formula	system	functional	E_HOMO of the slab's top half (vs. vacuum level) [eV]	conduction band minimum of the slab's upper half relative to vacuum [eV]
AlN(10-10), with one NH2 on each top Al and one H on each top N, after replacing 1.1 NH2 per nm² by F	cell area 0.93 nm²	HSE06//r2SCAN+rVV10	-6.21	-1.03